At the r2SCAN level, tetragonal HfTiAs (P4/nmm) shows a states at the Fermi level per eV per atom of its element (Hf 5d) of 0.50, a states at the Fermi level per eV per atom of its element (Ti 3d) of 0.85, a states at the Fermi level per eV per atom of its element (As 4s) of 0.006 and a states at the Fermi level per eV per atom of its element (As 4p) of 0.039. According to r2SCAN, Ti2CSe (R3m) has a states at the Fermi level per eV per atom of its element (Ti 3d) of 0.31, a states at the Fermi level per eV per atom of its element (C 2p) of 0.022 and a states at the Fermi level per eV per atom of its element (Se 4p) of 0.021. At the r2SCAN level, orthorhombic NiPdAuIn (Pmmm) shows a states at the Fermi level per eV per atom of its element (Ni 3d) of 0.32, a states at the Fermi level per eV per atom of its element (Pd 4d) of 0.095, a states at the Fermi level per eV per atom of its element (Au 5d) of 0.039, a states at the Fermi level per eV per atom of its element (In 5s) of 0.091 and a states at the Fermi level per eV per atom of its element (In 5p) of 0.17. At the r2SCAN level, tetragonal LaAu4Al8Si (P4mm) shows a states at the Fermi level per eV per atom of its element (La 5d) of 0.59, a states at the Fermi level per eV per atom of its element (La 4f) of 0.12, a states at the Fermi level per eV per atom of its element (Au 5d) of 0.045, a states at the Fermi level per eV per atom of its element (Al 3p) of 0.23 and a states at the Fermi level per eV per atom of its element (Si 3p) of 0.20. According to r2SCAN, orthorhombic La6AuIn5 (Immm) has a states at the Fermi level per eV per atom of its element (La 5d) of 1.11, a states at the Fermi level per eV per atom of its element (La 4f) of 0.082, a states at the Fermi level per eV per atom of its element (Au 5d) of 0.19, a states at the Fermi level per eV per atom of its element (In 5s) of 0.036 and a states at the Fermi level per eV per atom of its element (In 5p) of 0.38. According to r2SCAN+U, BiMoO4 (Cmcm) has a states at the Fermi level per eV per atom of its element (Bi 6s) of 0.001, a states at the Fermi level per eV per atom of its element (Bi 6p) of 0.023, a states at the Fermi level per eV per atom of its element (Mo 4d) of 0.29 and a states at the Fermi level per eV per atom of its element (O 2p) of 0.049. According to r2SCAN+rVV10, monoclinic La3AsTe2 (C2/m) has a states at the Fermi level per eV per atom of its element (La 5d) of 0.73, a states at the Fermi level per eV per atom of its element (La 4f) of 0.12, a states at the Fermi level per eV per atom of its element (As 4s) of 0.003, a states at the Fermi level per eV per atom of its element (As 4p) of 0.054, a states at the Fermi level per eV per atom of its element (Te 5s) of 0.003 and a states at the Fermi level per eV per atom of its element (Te 5p) of 0.065. According to r2SCAN, trigonal BaInGe (P3m1) has a states at the Fermi level per eV per atom of its element (Ba 5d) of 0.55, a states at the Fermi level per eV per atom of its element (In 5s) of 0.043, a states at the Fermi level per eV per atom of its element (In 5p) of 0.29, a states at the Fermi level per eV per atom of its element (Ge 4s) of 0.019 and a states at the Fermi level per eV per atom of its element (Ge 4p) of 0.26. According to r2SCAN+rVV10, monoclinic YAg2SnCl8 (P2/m) has a states at the Fermi level per eV per atom of its element (Ag 4d) of 0.14, a states at the Fermi level per eV per atom of its element (Y 4d) of 0.13, a states at the Fermi level per eV per atom of its element (Sn 5s) of 1.07, a states at the Fermi level per eV per atom of its element (Sn 5p) of 0.013 and a states at the Fermi level per eV per atom of its element (Cl 3p) of 0.19. According to r2SCAN, monoclinic FeSi2 (C2/m) has a states at the Fermi level per eV per atom of its element (Fe 3d) of 0.68 and a states at the Fermi level per eV per atom of its element (Si 3p) of 0.095. According to r2SCAN, monoclinic Mg2AuGa (P21/m) has a states at the Fermi level per eV per atom of its element (Au 5d) of 0.065, a states at the Fermi level per eV per atom of its element (Ga 4s) of 0.051 and a states at the Fermi level per eV per atom of its element (Ga 4p) of 0.66. At the r2SCAN level, monoclinic Ti4Ta2In3N3 (C2/c) shows a states at the Fermi level per eV per atom of its element (Ti 3d) of 0.89, a states at the Fermi level per eV per atom of its element (Ta 5d) of 0.69, a states at the Fermi level per eV per atom of its element (In 5s) of 0.008, a states at the Fermi level per eV per atom of its element (In 5p) of 0.12 and a states at the Fermi level per eV per atom of its element (N 2p) of 0.064. At the r2SCAN level, CaPt2Al9 (I41/amd) shows a states at the Fermi level per eV per atom of its element (Ca 3d) of 0.27, a states at the Fermi level per eV per atom of its element (Pt 5d) of 0.15 and a states at the Fermi level per eV per atom of its element (Al 3p) of 0.20. At the r2SCAN level, tetragonal Ag2Au5Zn (I4/mmm) shows a states at the Fermi level per eV per atom of its element (Ag 4d) of 0.043, a states at the Fermi level per eV per atom of its element (Au 5d) of 0.090 and a states at the Fermi level per eV per atom of its element (Zn 3d) of 0.005. At the r2SCAN level, Zr4InSi (P4/mcc) shows a states at the Fermi level per eV per atom of its element (Zr 4d) of 0.94, a states at the Fermi level per eV per atom of its element (In 5s) of 0.022, a states at the Fermi level per eV per atom of its element (In 5p) of 0.37 and a states at the Fermi level per eV per atom of its element (Si 3p) of 0.14. At the r2SCAN level, Rh2FeSi (Cmcm) shows a states at the Fermi level per eV per atom of its element (Rh 4d) of 0.35, a states at the Fermi level per eV per atom of its element (Fe 3d) of 0.78 and a states at the Fermi level per eV per atom of its element (Si 3p) of 0.14.